DFT results

tetragonal InGa2Al2P5 in I-4m2, #119, ε_biax = -4.5% in the (001) plane, all other strains zero | PBEsol | lowest q = 0 optical phonon frequency ν_opt (minus sign if imaginary): 51.67 cm^-1
tetragonal ScTaCo in P4/nbm, #125 | r2SCAN+rVV10 | V/N: 16.5 Å^3/atom
Ti2RuNiSb2 in I-42d | HSE12s | calculated E_g: 0.59 eV
K2NaYCl6 in R-3 | SevenNet-0 (machine-learned potential) | V/N: 30.3 Å^3/atom
cubic CsBaP in F-43m, #216 | PET-OMAD-S (machine-learned potential) | C11: 36.94 GPa | C12: 16.01 GPa | C44: -3.02 GPa
tetragonal LaBiTe in P4/nmm, #129 | PET-OMat-S (machine-learned potential) | shear modulus (VRH average): 27.57 GPa | modulus of elasticity (Hill average): 69.58 GPa | C11: 86.99 GPa | C12: 47.64 GPa | C13: 22.54 GPa | C33: 82.97 GPa
hexagonal MnPd3 in P6_3/mmc, #194 | AM05+SOC | mean density of states in a window of roughly ±0.2 eV centred on E_F: 1.052 states/eV per atom | largest on-site spin moment: 3.890 μB | maximum on-site orbital magnetic moment (absolute value): 0.019 μB; vs experiment: MnPd3 (tetragonal, I4/mmm): ordered moment = 4.1 μB (for Mn, 77 K)
rhombohedral Zr2Ti2Cr3N7 in R3m, #160 | PET-OMat-S (machine-learned potential) | C44: 150.3 GPa | Poisson's ratio (Voigt–Reuss–Hill average): 0.234 | longitudinal sound velocity v_l (polycrystalline): 8.094 km/s | S-wave velocity of the polycrystalline material: 4.767 km/s | Debye temperature derived from elastic moduli: 730.7 K